DFT results

Within GGA-PBE, a two-dimensional structure of ZrTaSnSe4S2 is found to have an E_f of -0.85 eV per atom.
ZrPtSb2Br2 [#6] was studied in GGA-PBE (remark: doubtful: it includes the strain energy of another functional's geometry), where its E_f equals -0.55 eV per atom.
Mn4Si3Ge [#146] was studied in SevenNet-0 (machine-learned potential), where its E_f equals -0.39 eV per atom.
Within r²SCAN, HfScW2VMo [#8] is found to have an E_f of -0.03 eV per atom.
Within GGA-PBEsol, Si2CO6 [C2] (remark: doubtful: it includes the strain energy of another functional's geometry) is found to have an E_f of -2.22 eV per atom.
Within GGA-PBE, YLaGe2O7 [#5] (remark: doubtful: it includes the strain energy of another functional's geometry) is found to have an E_f of -2.61 eV per atom.
Within DFT-LDA, InGaSSe [#187] (remark: doubtful: it includes the strain energy of another functional's geometry) is found to have an E_f of -0.53 eV per atom.
Hf2TiN3 [R32] was studied in GGA-PBEsol, where its E_f equals -1.56 eV per atom.
CsBiRe2O8 [#164] was studied in DFT-LDA, where its E_f equals -1.80 eV per atom.
Zn6Al3GaO12 [Pm] was studied in WC (remark: doubtful: it includes the strain energy of another functional's geometry), where its E_f equals -1.98 eV per atom.
Within r²SCAN, a two-dimensional structure of Ga8TeSe3S4 is found to have an E_f of -0.67 eV per atom.
Within PET-OMAD-S+D3(BJ) (machine-learned potential), YAgSe2 [#156] is found to have an E_f of -1.16 eV per atom.